* clean Ru(0001), band of the symmetric Ru-C stretch of CH2 bonded to C and three Ru (mixed with the skeletal bend at Ru bonded to C and 9 Ru; one mode per cell) at the reacting site before the step Et* → CH2=CH2* + H* (earlier: Et is adsorbed alone), cell area 1.0 nm²: rev-vdW-DF2 mean length of the bonds involved in the stretch 2.209 angstrom
* alpha-quartz silicon(IV) oxide, germanium–magnesium defect pair (GeSi–MgSi), charge-state-specific ground-state geometry: HSE06 hybrid DFT (remark: the supercell may bias an open shell's anisotropy; not checked against measurements) change in defect formation energy at -1.5% volumetric strain under hydrostatic deformation, charge state -1, Fermi level at the VBM 48 meV, change in defect formation energy at +1.5% volumetric strain under hydrostatic deformation, charge state -1, Fermi level at the VBM -49 meV, change in defect formation energy at -2% biaxial strain in the (001) plane for charge state -1, with the Fermi level at the VBM 164 meV, change in defect formation energy at +2% biaxial strain in the (001) plane for charge state -1, with the Fermi level at the VBM -174 meV, formation enthalpy change of the defect in charge state -1 with uniaxial loading along [100] to -1% strain, preferred orientation, Fermi energy at the valence-band edge 2 meV, formation enthalpy change of the defect in charge state -1 with uniaxial loading along [100] to +1% strain, preferred orientation, Fermi energy at the valence-band edge -72 meV
* one Sn adatom on a θ-TaN(0001) slab whose next N layer is wholly NH: rev-vdW-DF2 (remark: the same calculation in r2SCAN+rVV10 missed its lab check on barriers; an idealized termination) activation energy for adatom hopping along the easiest direction 0.381 eV
* HCHO(ads) → CH2(ads) + O(ads) on acetylacetonate-covered Mo(110) (2.3 ligands/nm²), 1.75 nm² cell, acac: acetylacetonate: optB88-vdW//rev-vdW-DF2 (remark: the same calculation in rev-vdW-DF2 missed its lab check on clean surfaces' barriers; the layer has a lower arrangement that the search missed) intrinsic activation energy of the surface step, from the adsorbed reactant 0.50 eV
* reaction Ni(tmeda)Cl2* → NiCl2* + tmeda* on Ni(111), tmeda: tetramethylethylenediamine: RPBE//rev-vdW-DF2 (remark: may be bound too weakly, as this method favours another spin; the barrier may be far too high, as the path may not begin at the reactant's lowest pose; it probably has a faster way to split; only an estimate, as no saddle converged) intrinsic activation energy of the surface step, from the adsorbed reactant 0.57 eV, saddle-point energy with respect to the gaseous reactant 0.38 eV
* W(NtBu)2(NMe2)2 adsorbed on bare Si0.5Ge0.5(100), with buckled dimers (p(2×2)), adsorbed as the whole molecule, 0.41 per square nanometre: r²SCAN+rVV10 (remark: partly dissociated, with a bond stretched by over 18%; one random arrangement of the alloy) VL shift upon adsorption -1.09 eV
* reaction Hf(CH3O)(MeCp)2(CH3)* + H* → Hf(CH3O)(MeCp)(CH3)* + MeCpH* on Hf/N-terminated HfN(100), MeCpH: 1-methylcyclopentadiene: rev-vdW-DF2 (remark: this method puts whole depositions too far uphill) reaction energy with each species adsorbed separately -0.26 eV
* VC (vanadium(IV) carbide) (space group #225), cleavage on the (100) plane, cleaved between atomic layers 2.07 Å apart, each surface terminated by both V and C: r2SCAN meta-GGA normal traction T_n at rigid opening δ = 0.15 Å 23.9 GPa, normal traction T_n at rigid opening δ = 0.3 Å 31.6 GPa, normal traction T_n at rigid opening δ = 0.36 Å 32.0 GPa, normal traction T_n at rigid opening δ = 0.45 Å 31.2 GPa, normal traction T_n at rigid opening δ = 0.6 Å 27.7 GPa, normal traction T_n at rigid opening δ = 0.8 Å 21.7 GPa
* β-trisilicon tetranitride, carbon–magnesium defect pair (CSi–MgSi), charge -1, spin 1/2, about C1 symmetry, nucleus: Si with 4 N at 1.68 to 1.75 Å, 3.25 Å from the atom with the most spin: DD-PBE0 on HSE06 geometries (remark: the isotropic part lacks core polarization) A_iso(²⁹Si) 12.4 MHz, silicon-29 dipolar hyperfine coupling constant (A∥ − A_iso)/2 -0.65 MHz
* c-boron nitride, magnesium–vacancy defect pair (MgB–VB), charge -1, spin 1/2, about C1 symmetry, nucleus: N with 4 B at 1.56 to 1.58 Å, 2.43 Å from the atom with the most spin: r²SCAN on HSE06 geometries (remark: the ground state is unsure; in a test radical the isotropic part was over 25% off the all-electron value) ¹⁴N isotropic hyperfine coupling constant 7.91 MHz, dipolar hyperfine coupling T of ¹⁴N (A∥ = A_iso + 2T) 2.73 MHz
* all-amorphous HfO2-on-InGaZn4O7 stack, Ga atom (bonded to 4 O at 1.83 to 1.88 Å; 3.4 Å from the defect's centre; 4.5 Å into the amorphous InGaZn4O7 from the interface) at N on O's site with added H (charge +6; 4.0 Å into the amorphous InGaZn4O7 from the interface) in a stack: PBEsol ΔSCF on HSE06 geometries (remark: atoms' shifts narrowly missed their lab check; one small model of the interface; includes a wider rearrangement of the stack; an unsure alignment; atoms move off their sites) core-level shift (CLS) of Ga 2p from its mean binding energy inside the pristine (defect-free) amorphous InGaZn4O7 0.13 eV, initial-state contribution to the Ga 2p core-level shift relative to the mean line position inside defect-free amorphous InGaZn4O7 0.18 eV, core-hole screening part of the gallium 2p XPS peak shift from the mean position inside the defect-free amorphous InGaZn4O7 layer -0.05 eV
* Zr (zirconium) (space group #194), vacancy-mediated migration of rhenium, replacing zirconium, with a zirconium-site vacancy as its partner: r2SCAN meta-GGA (remark: not checked against measurements) E_m in the (001) plane 1.14 eV, upper bound on the 3D migration barrier 1.35 eV, highest saddle-point energy for solute jumps, relative to the most stable solute–vacancy pair 1.14 eV, impurity–vacancy binding energy (positive if attractive) 0.36 eV
* Zr at the Cu(111)/Al-terminated wurtzite AlN(0001) coincidence interface, area per solute 0.72 nm², supercell with 13:9 surface cells, rotation angle 13.9°, in-plane strains in AlN of -2.2% and -2.2%: r2SCAN meta-GGA (remark: not checked against measurements; an idealized interface, with no sites tried inside the AlN; the conductor would break within itself first; includes a transfer of charge that parted faces wouldn't have) free-surface segregation energy, solute on the AlN fracture surface, referenced to a substitutional site in bulk copper (negative if bound) 1.03 eV
* Cu (copper) (space group #225), Co-P pair (Co on Cu's site and P on Cu's site), 108-site supercell, pair separation 3.59 Å, lattice-site separation 3.57 Å, 4 common host neighbors: RPBE on rescaled r²SCAN geometries (remark: the same calculation in r2SCAN missed its lab check on indium's pairs in Cu and Ag) binding energy of the complex (positive if association is favoured) -0.031 eV
* reaction Al(Me-amd)Cl2* → AlCl2* + Me-amd* on Al/Cu-terminated η2-CuAl(001) (axes b < c < a), Me-amd: N,N'-dimethylacetamidinate: harmonic transition-state theory on rev-vdW-DF2 (remark: this method missed its lab check on barriers) log10(k_f/s⁻¹) at 200 °C 11.1, log10(k_f/s⁻¹) at 300 °C 11.5, log10(k_f/s⁻¹) at 400 °C 11.7, log10 of the reverse rate coefficient in s⁻¹ per surface site at 300 °C, for unit coverages of the reacting species 10.7, common logarithm of the reaction probability per molecule striking the surface from the gas at 300 °C 0.0
* the reaction chd* → cyclo[CH2CHCHCHCHCH]* + H* on Rh(111) precovered with 3.0 CH2CHCH2 per nm², 1.01 nm² cell, chd: 1,3-cyclohexadiene: harmonic transition-state theory on r²SCAN+rVV10//rev-vdW-DF2 (remark: the same calculation in rev-vdW-DF2 missed its lab check on clean surfaces' barriers; the layer rearranges into a higher form than its reference, and a lower one may exist; the barrier may be too high, as the path starts above the reactants' lowest state; the slab's lower magnetic state isn't used; may be too fast, as any rise to the separated fragments isn't counted) log10(k_f/s⁻¹) at 200 °C 10.3, log10(k_f/s⁻¹) at 300 °C 10.8, log10(k_f/s⁻¹) at 400 °C 11.2